r²SCAN+rVV10 predicts that NaAs4O6Br (Pnma) has a CBM effective mass of 1.00 mₑ.

r²SCAN gives MgPtTeO6 (P4_2nm) a bulk modulus of 199 GPa.

r²SCAN predicts that γ-BiB3O6 (P21/c) has a CBM effective mass of 2.90 mₑ.

r²SCAN gives MgZnS2 (R3m) an electron eff. mass (ab plane) of 0.21 mₑ and an electron effective mass along c of 0.29 mₑ.

r²SCAN+U predicts that K2Ni3PdF12 (R-3m) has an electron eff. mass (ab plane) of 14 mₑ and an electron effective mass along c of 4.7 mₑ.

r²SCAN gives Pd8InTe2 (C2/m) a shortest Pd–Te bond length of 2.61 Å and a shortest Pd–In bond length of 2.76 Å.

r²SCAN predicts that Y3Ga3AlGe2 (P-62m) has a principal component of the electric field gradient at the aluminum site of 0.34 ×10²¹ V/m², a ηQ(Al) of 0.00, an absolute value of eQV_zz/h at the aluminum nucleus of 1.21 MHz, a highest nuclear quadrupole resonance frequency of aluminum of 0.363 MHz, a principal component of the electric field gradient at the germanium site of -11.7 ×10²¹ V/m² and a ηQ(Ge) of 0.00.

r²SCAN+U gives LiSrPuCl6 (P-31c) a total magnetic moment per atom of 0.56 Bohr magnetons per atom.

HSE predicts that BaYAgTeSe2 (Cmcm) has a computed direct band gap of 1.84 eV, a computed fundamental gap including spin–orbit effects of 1.53 eV and a computed minimum vertical band gap in the presence of SOC of 1.67 eV.

r²SCAN predicts that Sc2CoIr (P4/mmm) has a magnetization of 0.048 T and a DOS spin polarization at EF of 18 %.

r²SCAN gives W8Cr (I4/mmm) a principal component of the electric field gradient at the chromium site of 0.77 ×10²¹ V/m², a ηQ(Cr) of 0.00, an absolute value of eQV_zz/h at the chromium nucleus of 2.78 MHz and a highest nuclear quadrupole resonance frequency of chromium of 1.39 MHz.

HSE predicts that Rb2Y2NpO6 (C2/m) has a computed direct band gap of 3.62 eV.

r²SCAN+rVV10 predicts that MnTaS4 (P2/m) has a bulk modulus of 37 GPa.

r²SCAN+rVV10 shifted to the HSE06 gap gives Rb2CaUTe4 (P2/m) a 589 nm refractive index for polarization 28° off the c-axis of 2.40, a refractive index nb at 589 nm of 2.65 and a RI at 589 nm (vibration direction 11° from a) of 2.75.

r²SCAN+rVV10 gives Y4BiAs3 (P6_3/mmc) an elastic stiffness constant C11 of 128 GPa, an elastic stiffness constant C12 of 44.4 GPa, an elastic stiffness constant C13 of 54.1 GPa, an elastic stiffness constant C33 of 135 GPa and an elastic stiffness constant C44 of 66.5 GPa.

r²SCAN+rVV10 predicts that Hf3Te2 (I4/mmm) has an abs. cross section per particle volume (small sphere in water, 400–700 nm) of 9.7 μm²/μm³ and an abs. cross section per particle volume (small sphere in water, 700–1350 nm) of 6.0 μm²/μm³.

r²SCAN gives HfFe4Ga (F-43m) a N(EF) of 0.87 per eV per atom.

r²SCAN predicts that CaMg14Sb (Amm2) has a mean atoms-in-molecules (AIM) basin volume for Ca of 15.5 Å^3, a mean atoms-in-molecules (AIM) basin volume for Mg of 21.6 Å^3 and a mean atoms-in-molecules (AIM) basin volume for Sb of 50.2 Å^3.

r²SCAN+rVV10 predicts that Ba2AuTe2F2 (P-4m2) has a lightness (L*) of 48, an a* value of 2, a yellowness (b*) of -13 and a CIELAB chroma C* of 13.

r²SCAN predicts that Ti4Co3Zn (Pmmm) has a shortest Ti–Co bond length of 2.55 Å and a shortest Ti–Zn bond length of 2.63 Å.

r²SCAN+rVV10 shifted to the HSE06 gap predicts that CdC4N2H4Cl2 (C2/m) has a long-wavelength index of refraction of 1.81, an electronic part of the relative permittivity (εel) of 3.26, a 589 nm refractive index of 1.85, a Δn (long-wavelength limit) of 0.247, a Δn(589 nm) of 0.277 and a Vd of 27.

r²SCAN shifted to the HSE06 gap predicts that ZrTiSnO6 (P4_2nm) has a long-wavelength index of refraction of 2.13, an electronic part of the relative permittivity (εel) of 4.53, a 589 nm refractive index of 2.19, a Δn (long-wavelength limit) of 0.118, a Δn(589 nm) of 0.123 and a Vd of 26.

r²SCAN gives VCoNiZn (F-43m) a mean atoms-in-molecules (AIM) basin volume for V of 9.8 Å^3, a mean atoms-in-molecules (AIM) basin volume for Co of 12.7 Å^3, a mean atoms-in-molecules (AIM) basin volume for Ni of 12.9 Å^3 and a mean atoms-in-molecules (AIM) basin volume for Zn of 11.4 Å^3.

r²SCAN predicts that YZn4 (I4/mmm) has a volume per atom of 17.7 Å³ per atom.